First-principles data

At the PBE level, the rutile VO2(100) surface (6.9 Å thick film) shows a work function of 5.8 eV. In experiments on VO2 (P21/c), the work function is 4.81 eV.